DFT results

Task: estimate the r2SCAN meta-GGA result for the Ba_{Zr} defect in m-zirconia (charge -2, atom: Zr with 7 O at 1.94 to 2.28 Å, 4.0 Å from the defect) (remark: HSE06 may give another structure).
Answer: ground-state q_Bader(Zr) 2.62 e and shift in the QTAIM atomic charge of Zr from its value in the defect-free crystal -0.04 e